Simulation summary

[HSE06 hybrid DFT] a Ge dangling bond (backed by three Ge) with added H near the interface of GeO2 on Ge(001), 1.4 Å into the Ge from interface 2 (remark: one site in one model; a lower structure may be missing; not checked against measurements): H binding energy for a Fermi level at the top of the Ge valence band, measured from interstitial H lying 6.3 Å into the Ge (positive means bound) = 1.81 eV, hydrogen binding energy relative to its interstitial position 6.3 Å into the germanium (Fermi energy at the centre of the Ge band gap, positive if favourable) = 1.93 eV, energy gained on trapping H from an interstitial site 6.3 Å deep in the Ge with EF at the bottom of the Ge conduction band = 1.27 eV